Ru(dmbd)(CO)$_{3}$* → Ru(CO)$_{3}$* + dmbd* on Ru(10$\bar{1}$5) at 5.9 NH per nm² precoverage, 1.69 nm² cell, dmbd: 2,3-dimethylbutadiene
functional: r2SCAN+rVV10//rev-vdW-DF2
remark: the same calculation in rev-vdW-DF2 missed its lab check on clean surfaces' barriers; the layer rearranges into a higher form than its reference, and a lower one may exist; an adsorbed state may be short-lived; the search may have missed a lower arrangement of the layer
reaction barrier measured from the adsorbed reactant: 0.82 eV

elementary step CH$_{3}$CH$_{2}$I* → C$_{2}$H$_{5}$* + I* on CO-covered Ir(111) with 7.8 preadsorbed CO per nm², surface cell area 1.03 nm²
functional: RPBE//rev-vdW-DF2
remark: the layer rearranges into a higher form than its reference, and a lower one may exist; the barrier may be too high, as the path starts above the reactants' lowest state; further bonds break past the saddle; the reactant is unbound in this method, so this means little
reaction barrier measured from the adsorbed reactant: 1.42 eV

elementary step CH$_{3}$CH$_{2}$OH* → CH$_{3}$CHOH* + H* on CO-covered Mo(110) with 10.7 preadsorbed CO per nm², surface cell area 1.12 nm²
functional: optB88-vdW//rev-vdW-DF2
remark: the same calculation in rev-vdW-DF2 missed its lab check on clean surfaces' barriers
reaction barrier measured from the adsorbed reactant: 1.35 eV
saddle-point energy with respect to the gaseous reactant: 0.88 eV

the reaction Rh(C2H4)2(acac)* → Rh(C2H4)2* + acac* on Rh(111) precovered with 10.2 O per nm², 1.57 nm² cell, acac: acetylacetonate
functional: optB88-vdW//rev-vdW-DF2
remark: the same calculation in rev-vdW-DF2 missed its lab check on clean surfaces' barriers; includes a transfer of charge that depends on the cell, and is probably overstated
reaction barrier measured from the adsorbed reactant: 1.72 eV